| compound | space group | functional | remark | result |
|---|---|---|---|---|
| CdGaSbTe | R3m | mBJ | - | hole effective mass m$_{h}$* harmonically averaged over directions 0.143 mₑ |
| Rb$_{2}$AuBr | Fm$\bar{3}$m | vdW-DF-cx | - | hole effective mass m$_{h}$* harmonically averaged over directions 0.953 mₑ |
| NaBaCaAgBr$_{6}$ | R3 | GGA-PBEsol | doubtful | hole effective mass m$_{h}$* harmonically averaged over directions 2.505 mₑ |
| Zr$_{2}$CN$_{4}$ | P$\bar{3}$m1 | r²SCAN | - | hole effective mass m$_{h}$* harmonically averaged over directions 2.566 mₑ |
| RbIrSe2 | R-3m | LDA | - | hole effective mass m$_{h}$* harmonically averaged over directions 0.690 mₑ |
| HgBe7S5Se3 | P3m1 | r²SCAN | - | hole effective mass m$_{h}$* harmonically averaged over directions 0.745 mₑ |
| HgZn5S3Se3 | P3m1 | BEEF-vdW | - | hole effective mass m$_{h}$* harmonically averaged over directions 0.299 mₑ |
| Mg$_{4}$CdZnO$_{6}$ | P$\bar{3}$m1 | mBJ | - | hole effective mass m$_{h}$* harmonically averaged over directions 1.880 mₑ; median optical transition energy E$_{med}$ 12.50 eV |
| CsRbZn2P2 | P-3m1 | vdW-DF | - | hole effective mass m$_{h}$* harmonically averaged over directions 0.163 mₑ |
| Cs$_{2}$AuF | R$\bar{3}$m | GGA-PBEsol | - | hole effective mass m$_{h}$* harmonically averaged over directions 2.516 mₑ; G$_{H}$ 6.25 GPa; Hill Young's modulus E$_{H}$ 16.61 GPa; elastic modulus C$_{11}$ 20.98 GPa; elastic modulus C$_{12}$ 11.28 GPa |
| MgBeSn2As4 | I-4 | r²SCAN | - | hole effective mass m$_{h}$* harmonically averaged over directions 0.178 mₑ |
| Ag$_{2}$MgGeS$_{2}$Se$_{2}$ | Fmm2 | HSE | doubtful | hole effective mass m$_{h}$* harmonically averaged over directions 0.452 mₑ |
| Li$_{2}$TlAsS$_{4}$ | I$\bar{4}$2m | GGA-PBEsol | doubtful | hole effective mass m$_{h}$* harmonically averaged over directions 0.693 mₑ |
| PbGe$_{4}$SiN$_{8}$ | R3m | r²SCAN | doubtful | hole effective mass m$_{h}$* harmonically averaged over directions 0.750 mₑ |
| ScSb$_{3}$STe$_{5}$ | Pm | rVV10 | - | hole effective mass m$_{h}$* harmonically averaged over directions 0.186 mₑ; G$_{H}$ 18.15 GPa; Hill Young's modulus E$_{H}$ 45.51 GPa; polycrystalline Poisson's ratio ν (Hill average) 0.254 |
| RbNaZnO2 | I4mm | BLYP | doubtful | hole effective mass m$_{h}$* harmonically averaged over directions 2.638 mₑ |